Computed values

Crystal	Space group	Functional	Result
EuNb8O14	Pbam	r2SCAN	m(Eu) 6.72 μB
Ti2MoNi9	P4/mmm	r2SCAN	m(Ti) 0.05 μB; m(Mo) 0.85 μB
BaCeO2Cl	P4mm	r2SCAN+U	m(Ce) 0.92 μB
Tl3Ce3NpSe8	R-3m	r2SCAN+rVV10	m(Ce) 0.99 μB; m(Np) 3.11 μB
Ag2CuF6	P2_1/c	r2SCAN	m(Ag) 0.39 μB; m(Cu) 1.13 μB
Fe4Rh3Ir	Pmmm	r2SCAN	m(Ir) 0.99 μB
Zr6VRh5	Immm	r2SCAN	m(V) 2.09 μB
InPuOTe2	P4/nmm	r2SCAN+rVV10	m(Pu) 4.15 μB; m(O) -0.05 μB